First-principles data

SrS, S migration by the vacancy mechanism, rock-salt, charge +2 | HSE06 (remark: not checked against measurements) | migration barrier for a nearest-neighbor hop of 4.27 Å 1.76 eV
monoclinic zirconia, He_i migration, q = 0 | RPA+ on HSE06's orbitals (remark: this method missed its lab check) | hopping barrier within the (1 0 0) plane 1.68 eV
zinc blende indium phosphide, Ti_i migration, q = +2, unpaired electrons: 2 | RPA+ on r2SCAN's orbitals | barrier to long-range migration in 3D 1.17 eV
garnet YAG in Ia-3d, interstitial vanadium diffusion, q = +4, unpaired electrons: 1 | HSE06 (remark: In r2SCAN a form with the displaced host atom further from the guest, or the host further rearranged, lies up to 0.2 eV below the lowest compact form) | E_mig for 3D diffusion 1.04 eV
BAs, Mo migration by the interstitial mechanism, zinc-blende, charge +1, unpaired electrons: 1 | r2SCAN (remark: If the spin changes on the way, to 3 unpaired electrons, the barrier in r2SCAN could be as low as 3.10 eV; If the spin changes on the way, to 3 unpaired electrons, the barrier in HSE06 could be as low as 3.05 eV; this method missed its lab check) | barrier to long-range migration in 3D 3.33 eV
Si, N migration by the vacancy mechanism, diamond-cubic, on Si's site, paired with a vacancy of Si, charge -1, unpaired electrons: 2 | RPA+ on HSE06's orbitals (remark: The program warned of gap_may_close and lost_moment; this method missed its lab check) | barrier to long-range migration in 3D 3.11 eV
wurtzite beryllium oxide in P6_3mc, diffusion of Be-site Cd via Be vacancies, q = -2 | HSE06 | barrier to migration along the (0 0 1) plane 2.11 eV | highest TS energy among impurity hops 0.36 eV
bulk 2H-tungsten diselenide in P6_3/mmc, diffusion of Se-site S via Se vacancies, q = 0 | r2SCAN | barrier to migration along the (0 0 1) plane 3.25 eV | highest TS energy among impurity hops 3.25 eV | 3D migration energy Em (upper bound) 5.69 eV
zircon-type ZrSiO4 in I4_1/amd, Na_i migration, q = +1 | r2SCAN | barrier to migration in the [0 0 1] direction 0.17 eV | 3D migration energy Em (upper bound) 2.03 eV
3C-silicon carbide, diffusion of C-site O via C vacancies, q = +2 | CCSD(T) embedded in RPA+ (remark: r2SCAN's value in the smaller cell, where this and the later corrections are taken, differs from the larger cell's by 0.21 eV; The region's orbitals weren't clearly set apart from the rest in both structures, so the two regions may not be alike; this method missed its lab check) | barrier to long-range migration in 3D 5.09 eV
zinc blende gallium antimonide, O_i migration, q = 0 | r2SCAN | barrier to long-range migration in 3D 1.33 eV
rutile tin dioxide, diffusion of Sn-site Hf via Sn vacancies, q = -4 | r2SCAN (remark: r2SCAN's barrier changed by -0.36 eV from the smaller supercell to the larger, so it may not be converged in the cell's size; this method missed its lab check) | ΔEm ([0 0 1] direction) 3.38 eV